* lanthanum ferrite in Imma, neutral vacant Fe site (Va_{Fe}), 40-atom cell: PBEsol+DMFT maximum long-time d-shell magnetic moment in the paramagnetic phase 4.479 Bohr magnetons, instantaneous d-shell moment (maximum over sites) 4.535 Bohr magnetons
* ditantalum silicide in Pnma: r2SCAN meta-GGA density of states N(E) averaged over approximately E_F ± 0.4 eV 0.332 states/eV per atom
* (001)-oriented ZrCo4P2 surface in P42/mnm, 8.7 Å film: PET-OMat-S (machine-learned potential) E_surf 2.24 J/m²
* ordered Nb3Mo0.25W0.75 in I4/mmm: SevenNet-l3i5 (machine-learned potential) transverse sound velocity v_t of the polycrystalline aggregate 1.683 km/s, θ_D^el 218.1 K
* MgCdZn2Te4 in R3m: r2SCAN meta-GGA cell volume per atom 31.5 A^3/atom
* (100)-oriented ordered In0.5Ga0.5As surface in P-4m2, 18.7 Å film: HISS computed minimum direct energy gap 1.373 eV [experiment: bulk In0.5Ga0.5As (alloy, F-43m): band gap 0.81 eV]
* (100)-oriented perovskite calcium metaplumbate surface, 8.9 Å film: r2SCAN+rVV10 electron affinity χ 5.43 eV
* HfNbPtS6 in P3m1, neutral vacant S site (Va_{S}) (site 3 of 6), 36-atom cell, from the pure elements: HSE06+D3(BJ) (remark: doubtful: it includes the strain energy of another functional's geometry) defect formation energy 2.13 eV
* Hf3Zn3N in Fd-3m, substitutional Y impurity at the Hf site (Y_{Hf}), 1 in 12: r2SCAN+SOC (remark: doubtful: the average over energy may be far from the value at the Fermi level itself, and can even change the other way) density of states N(E) averaged over approximately E_F ± 0.4 eV 0.540 states/eV per atom
* (100)-oriented Co3Ni surface in Pmmn, 7.9 Å film: DFT (PBEsol) computed VBM–CBM gap 0.00 eV
* Zr2TaFe in P4mm: r2SCAN meta-GGA magnetic moment per atom 0.33 μB per atom
* ScIr2In in Fm-3m, neutral antisite Sc on the In sublattice (Sc_{In}), 32-atom cell, from the pure elements: MACE-MPA-0 (machine-learned potential) defect formation energy -1.78 eV
* YScSb2 in Pmmn: MGGAC computed VBM–CBM gap 0.00 eV
* Hf2Zr2NbN5 in Imm2: PET-OMAD-S (machine-learned potential) (remark: without LO-TO splitting) ω_max(Γ) 562 1/cm
* BeZnS2 in Pna21, neutral vacant Zn site (Va_{Zn}), 32-atom cell: r2SCAN meta-GGA mean radial shift ⟨Δr⟩ of the defect's first neighbours (negative if inward) 0.010 angstrom, maximum host-atom displacement 0.068 angstrom
* SrPb2Te3 in P-3m1: TASK computed largest energy gap near the Fermi level 2.244 eV, computed E_LUMO − E_HOMO 2.244 eV